DFT results

According to PET-OMAD-S (machine-learned potential), InBN2 (space group P-4m2) (remark: doubtful: the cell and its end members may not have kept one structure) has a mixing energy relative to BN and InN in the F-43m structure of 598.2 meV/atom.